When CaFCl (P4/nmm) is calculated with r2SCAN+D3(BJ) (remark: doubtful), the harmonic mean of the directional hole effective masses is 6.258 m0.